At the optPBE-vdW level, a (100) slab of NiPtFeMo (≈7 Å thick, Fe → Cr substitution at the outermost Fe sites) shows a magnetic moment per atom of 0.54 Bohr magnetons per atom.
At the SevenNet-l3i5 (machine-learned potential) level, InRhNbNa in F-43m shows a C11 of 152.8 GPa, a C12 of 129.8 GPa and a C44 of -15.61 GPa.
At the DSH level, MgCd3Te2Se2 in Cmm2 shows a theoretical band gap of 1.95 eV.
At the PBEsol level, Pd replacing Pt (14-fold site) in Ni4Pt3Ge4 in P3m1 (sublattice concentration 1/9) shows a ΔE_sub of -0.13 eV.
According to SCAN0, ordered ZnSn0.5Si0.5O3 in C2 has a theoretical widest DOS gap near the Fermi level EF of 4.822 eV and a theoretical energy of the lowest unoccupied state relative to the highest occupied state of 4.822 eV.
At the r2SCAN+D3(BJ) level, In7GaAl2P6As4 in C2 shows an electron band mass of 0.08 m0.
According to AM05, Ti3ZrO in Pm-3m has a near-Fermi-level density of states (DOS, window half-width ≈ 0.4 eV) of 0.942 states/eV per atom.
At the TASK level, a neutral S vacancy in Zn3BeS2Se2 in Cmm2 (periodic cell with 32 atoms) shows a theoretical widest DOS gap near the Fermi level EF of 3.188 eV and a theoretical energy of the lowest unoccupied state relative to the highest occupied state of 3.188 eV.
At the HSE06 level, the (0001) surface of SnTe2 in P-3m1 (11.4 Å film) shows a work function φ of 5.07 eV.
According to HSE06, Co replacing Zn (6-fold site) in Zn3Ti3N in Fd-3m (sublattice concentration 1/12) has a ΔE_sub of 0.99 eV.
According to r2SCAN+D3(BJ)-ATM+SOC, a sheet of TiTe2 in P63mc (4 layers) has a near-Fermi-level density of states (DOS, window half-width ≈ 0.2 eV) of 0.442 states/eV per atom.
At the MS2 level, Nb replacing Si in Si2CN4 in Pc (sublattice concentration 1/8) shows a total magnetic moment per cell of 1 μ_B and a maximum local spin moment of 0.775 μ_B.
At the HSE06 level, Cu replacing Ni (site 2 of 3) in ZnNi4Y2Ge3 in C222 (sublattice concentration 1/12) shows a near-Fermi-level density of states (DOS, window half-width ≈ 0.4 eV) of 0.433 states/eV per atom.
At the r²SCAN level, Ga replacing Zn (12-fold site) in Zn5YMg7 in C2 (sublattice concentration 1/10) shows a lattice parameter a of 10.92 Å, a unit-cell parameter b of 9.645 Å, a cell length c of 5.379 Å, an average distance from the dopant site to its 12 nearest neighbors of 2.961 Å and a change in average atomic volume of 0.280 %.
At the PBEsol level, a (101)-oriented surface of Sc3Y4 in I4/mmm (t_film = 13.6 Å) shows a near-Fermi-level density of states (DOS, window half-width ≈ 0.2 eV) of 1.823 states/eV per atom.
At the r²SCAN level, epsilon-HFeO2 in Pmn21 shows a magnetic moment per atom of 1.25 Bohr magnetons per atom.